Calculated properties

crystal & space group & case & method & remark & result \\
\hline
copper oxide (Cu$_{2}$O) & Pn-3m, No. 224 & Gd-on-Cu substitution (Gd$_\text{Cu}$) & HSE06 & - & d$_{NN}$(Gd–O) at q = +2 2.17 Å; displacement of Gd from the lattice site in charge state +2 1.06 Å; d$_{NN}$(Gd–O) at q = +1 2.17 Å; displacement of Gd from the lattice site in charge state +1 1.10 Å \\
wurtzite ZnO & - & Zn vacancy neighboring a Ga-on-Zn substitution (V$_\text{Zn}$–Ga$_\text{Zn}$), charge +1, spin 1, about Cs symmetry, nucleus: O with 4 Zn at 1.96 to 1.98 Å, 3.02 Å from the atom with the most spin, mean of 2 alike & HSE06 & - & ¹⁷O isotropic hyperfine coupling constant -1.85 MHz; ¹⁷O axial hyperfine parameter b with A∥ = a + 2b -2.72 MHz; ¹⁷O nuclear quadrupole coupling e²Qq/h -0.56 MHz; asymmetry parameter η 0.27; spin-up minus spin-down electron count in the atom's Voronoi cell 0.029 electrons; integrated s spin density inside the atomic PAW sphere 0.001 electrons \\
the gas-phase reaction IrF4 → IrF3 + F & - & - & PBE0-D3(BJ) & not checked against measurements & enthalpy of reaction at 298 K 382.1 kJ mol⁻¹; reaction entropy at 298 K and 1 bar 150 J/(mol K) \\
a-InGaZnO (In:Ga:Zn = 2:1:1) & - & Zn atom (bonded to 4 O; 2.60 Å from the defect) at an O vacancy holding one H (charge +1; as H on metal; the missing O was bonded to 3 In and 1 Zn; nearest metals In at 1.9 Å, In at 2.5 Å, Zn at 2.6 Å, In at 2.7 Å and In at 3.3 Å) & r²SCAN & not checked against measurements; a learned potential made the glass; includes a lasting rearrangement of the glass; without the cell's charged background, about 0.2 eV higher per unit of positive charge; with the core hole its sign may differ & initial-state Zn 1s binding energy relative to the average for zinc in the defect-free film 0.28 eV; initial-state ΔBE(Zn 1s) vs. the same atom without the defect 0.48 eV \\
adsorbate-free Co(0001) & - & S atom (bonded to H and C, and to 2 Co of the surface) of intact adsorbed EtSH, coverage 1.19 per nm² & PBEsol ΔSCF on r2SCAN+rVV10 geometries & not checked against measurements; at best metastable, as a reacted form is lower & core-level S 2p3/2 binding-energy shift (relative to S bonded to H and C in gaseous EtSH, after adding the adsorbate-free surface's work function) -0.30 eV \\
gas-phase EI fragmentation pathway IrH(CO)$_{3}$ + e⁻ → [IrH(CO)$_{2}$]⁺ + CO + 2e⁻ & - & - & PBE0-D3(BJ)//ωB97X-D3(BJ) & not checked against measurements & minimum energy thermochemically required for the reaction at 0 K 10.30 eV \\
single adatom of Ru on Ta(110) with one quarter of its top-layer sites taken by Cu & - & - & RPBE & the same calculation in r2SCAN+rVV10 missed its lab check on metal adatoms; the added element's arrangement is assumed & E$_{ads}$ (vs. isolated atom, negative = bound) -6.007 eV \\
perovskite (SrTiO$_{3}$)_4 containing 1 substitutional Zr at Ti positions & - & stress-free, space group P1, pseudocubic axes a ≤ b ≤ c & PBEsol & not checked against measurements; the cell is polar, so this may be a frozen ferroelectric's response; omits the quantum motion that keeps real SrTiO3 non-polar; includes local shifts around the defects & P$_{ionic}$ from formal oxidation states 14.5 μC/cm2 \\
1T-HfS$_{2}$-monolayer-supported W4 cluster & - & lowest flat-lying form & r2SCAN+rVV10 & the flat form isn't level & shortest W-W bond length in the cluster 2.37 Å; d$_{min}$ to surface S 2.30 Å; Bader net charge on the supported cluster (positive = electron-deficient) 1.80 e; Hirshfeld net spin population N↑ − N↓ of the cluster 0.0 Bohr magnetons; cluster/support interaction energy with the isolated cluster kept at its adsorbed geometry (positive for attraction) 8.07 eV \\
loss of N(CH$_{3}$)$_{2}$ from surface-bound AlH(N(CH$_{3}$)$_{2}$), giving AlH* + N(CH$_{3}$)$_{2}$*, on Al/Ni-terminated NiAl(110) & - & - & optB88-vdW//rev-vdW-DF2 & this method puts whole depositions too far uphill & ΔE of reaction with adsorbates at infinite separation 0.79 eV \\
Ti substituting for Cu at the (101)[010] symmetric tilt grain boundary in θ-CuAl2 & - & 1.08 solute atoms per nm² & RPBE & not checked against measurements; a lower structure of the clean boundary exists & segregation energy relative to the equivalent site in bulk CuAl$_{2}$ (negative if bound), most stable site -0.23 eV \\
gas-phase reaction Al(CH3CH(CH2)CH3)2(CH3) → Al(CH3CH(CH2)CH3)(CH3) + CH3CH(CH2)CH3 & - & - & a collision-limit estimate on CCSD(T)//PBE0-D3(BJ) with Lindemann falloff & not checked against measurements & log10(k$_{max}$ / s⁻¹) at 300 °C in 100 Pa N$_{2}$, with k$_{max}$ an upper bound on the rate constant -9.7 \\
*CH$_{3}$CH$_{2}$CH$_{2}$ → *CH$_{3}$CHCH$_{2}$ + *H over Ru(0001) & - & - & RPBE//rev-vdW-DF2 & - & forward activation barrier from the adsorbed reactant 0.21 eV \\
gas-phase reaction WCl5(OSiMe3) → WCl5 + OSiMe3 & - & - & r2SCAN-D4//PBE0-D3(BJ) & not checked against measurements; spin-orbit coupling is treated only roughly & ΔH$_{diss}$(298 K) of the bond 346.7 kJ mol⁻¹ \\
As$_{2}$Se$_{3}$ in the amorphous state & - & reaction As-As + H2O → As-OH + H-As of one molecule with one As-As bond, at one 2.48 Å bond picked as typical, with the attacked As bonded to 2 Se and 1 As, and the leaving As to 2 Se and 1 As at angles of 87° and 88° to the bond, with the molecule beside it, before it reacts & r2SCAN+rVV10 & a learned potential made the glass & q$_{Bader}$(attacked As) 0.36 e; leaving As Bader charge 0.33 e; atoms-in-molecules (AIM) net charge of the molecule's oxygen -1.24 e; Bader charge on the transferred H atom 0.60 e \\
the gas-phase dissociation MnMe(CO)3 → MnMe(CO)2 + CO & - & - & ωB97M-V//ωB97X-D3(BJ) & not checked against measurements; a ground state's spin is unsure & D_0 0.57 eV \\